Computed values

rev-vdW-DF2 on r²SCAN+rVV10 geometries run on amorphous SiCN:H with a hydrogen content of 39 at.% (simulation cell Si36N22C28H54), reaction Si-C + H2S → Si-SH + H-C of one molecule with one Si-C bond, scission of a representative 1.9 Å bond, with 1 N and 3 C around the attacked silicon and 1 H and 3 Si around the leaving carbon, whose other bonds lie 104°, 110° and 121° from it (remark: not checked against measurements; the glass is a bond-switching model) finished: energy of the molecule beside the bond before it reacts (relative to the free gas and the empty glass) = 0.88 eV